Simulation summary

With DFT-r2SCAN, we obtain for CoIrPdNi5Si8 (Pm) a mean distance from Pd to its 10 nearest neighbours of 2.589 Å and a mean distance from Ir to its 10 nearest neighbours of 2.567 Å.

Calculations on Pd4GeSi3 (Pm) with DFT-PBE yield a mean distance from Pd to its 10 nearest neighbours of 2.704 Å.